bare α-Al2O3(0001), reaction Al(CF3COO)3* + 3 H* (on O) → Al vacancy holding 3 H + Al(CF3COO)3(g) at a top Al atom (originally bonded to 3 O), 1.37 nm² cell by rev-vdW-DF2//r2SCAN+rVV10 (remark: not checked against measurements; a state may be metastable) → energy required for desorption of the etch product 5.62 eV
the reaction cyclo[C(CH)CHCHCHCH]* + O* → cyclo[C(C)CHCHCHCH]* + OH* on Ru(0001) by RPBE//rev-vdW-DF2 → activation barrier from reactants adsorbed at infinite separation 1.47 eV
β-Si3N4 [P63/m], Zr on Si's site, charge -1, spin 1/2, about Cs symmetry, nucleus: Si with 4 N at 1.73 to 1.74 Å, 4.59 Å from the atom with the most spin by r2SCAN on HSE06 geometries → integrated spin magnetization in the atom's Voronoi volume 0.017 electrons
SiHI$_3$(ads) on TiSi$_2$(021) (C49 structure, Si termination, a < c < b) by rev-vdW-DF2 → shortest adsorbate-to-substrate I–Si bond distance 2.95 Å, shortest adsorbate-to-substrate I–Ti bond distance 2.97 Å, maximum I–Si bond distance in the adsorbate 2.63 Å, d(Si–H) in the adsorbate 1.50 Å
a regular O atom near the interface of amorphous HfO2 on amorphous InGa3Zn2O8, 5.5 Å into the amorphous HfO2 from interface 2, total charge +1, reaction: O-H → H on another O, sought towards the channel's middle by r2SCAN (remark: one path at one site in one model; not checked against measurements) → energy barrier from the initial state to the transition state 0.03 eV, reverse activation energy 0.66 eV, reaction energy ΔE$_r$ (E$_{FS}$ − E$_{IS}$) -0.63 eV
amorphous In-Ga-Zn-O (In:Ga:Zn = 2:1:3), O atom (bonded to 1 In, 1 Ga and 1 Zn; 3.29 Å from the defect) at an O vacancy holding one H (charge -1; as H on metal; the missing O was bonded to 2 In, 1 Ga and 1 Zn; nearest metals In at 2.1 Å, Zn at 2.1 Å, Ga at 2.1 Å, In at 2.2 Å and Zn at 3.3 Å) by HSE06 on r2SCAN geometries (remark: such values missed their lab check; a learned potential made the glass; metals trap two of the electrons, and in HSE06 such forms are almost never as stable as charge +1; includes a lasting rearrangement of the glass) → nuclear quadrupole coupling constant C_Q of ¹⁷O 5.31 MHz
the gas-phase dissociative electron attachment e⁻ + MoCpH(CO)3 → MoCpH(CO)2⁻ + CO by PBE0-D3(BJ)//ωB97X-D3(BJ) (remark: not checked against measurements) → thermochemical threshold E$_{th}$(0 K) 0.53 eV
antipolar Pbca phase of Hf$_{0.5}$Zr$_{0.5}$O$_2$ with 6.25% of the cations replaced by Y, another 3.12% by Ce and 1.56% of the O atoms removed for charge compensation, stress-free, one quasi-random Zr15Hf14Y2CeO63 cell by PBEsol → smallest pseudocubic lattice constant 5.041 Å, intermediate axis length of the pseudocubic unit cell 5.098 Å, longest cell edge in the pseudocubic setting 5.247 Å